Be-Ge co-doped wurtzite GaN with 8.33% Be and 8.33% Ge on the cation sites, zero pressure, single Ga₄₀Be₄Ge₄N₄₈ SQS realization, uniform (no nucleation or domain walls) switching through the layered hexagonal structure | r²SCAN+rVV10 | saddle-point volume per cation site: 21.72 Å^3 | c/a at the transition state: 1.462 | computed electronic band gap (at the transition state): 1.8 eV
ZnS (wurtzite), Mg content 16.7% of cation sites, zero stress, one Zn₄₀Mg₈S₄₈ SQS supercell, best unconstrained minimum-energy path found for switching 48 f.u. | r²SCAN+rVV10 | saddle-point volume per cation site: 40.63 Å^3 | c/a at the transition state: 1.636 | computed electronic band gap (at the transition state): 2.9 eV